First-principles data

1. MgGe2S2Se (space group I4/mmm): MGGAC electron effective mass m* 0.18 mₑ
2. SrAgIn2 (space group R3m): DFT-PBEsol E_f -0.31 eV atom⁻¹
3. Bi2OS2 (space group P4/nmm), +1.5% (110) biaxial strain: MACE-MPA-0+D3(BJ) (machine-learned potential) wavenumber of the lowest-lying optical phonon at the Brillouin zone centre (negative if imaginary) 24.11 cm-1
4. Ta3Cu (space group Cmmm): DFT-PBEsol D(E) averaged from about 0.2 eV below to about 0.2 eV above EF 0.832 states/eV per atom, mean magnitude of the group velocity on the Fermi surface 4.232 10⁵ m/s, shear modulus (VRH average) 62.70 GPa, aggregate Young's modulus Y (VRH) 170.1 GPa, polycrystalline Poisson's ratio ν (Hill average) 0.356, polycrystalline longitudinal sound velocity 4.253 km s⁻¹
5. TaW3 (space group Immm), -2% biaxial strain in the (001) plane: HISS V/N 15.8 Å3/atom
6. antifluorite Mg2Ge (space group Fm-3m): DFT (r2SCAN) lattice parameter a 6.356 Å, mass density 3.136 g cm⁻³, mean nearest-neighbour (NN) spacing 2.752 Å, mean separation ⟨d⟩ between magnesium and its 4 closest neighbors 2.752 Å; vs experiment: a = 6.38 Å (300 K), density = 3.08 g/cm³ (antifluorite)
7. B4P3N (space group Imm2), +1% biaxial strain in the (010) plane: hybrid DFT (HSE06) calculated E_gap 0.88 eV
8. MgPbZnSe3 (space group P3m1): DFT (r2SCAN) electron effective mass m* 0.62 mₑ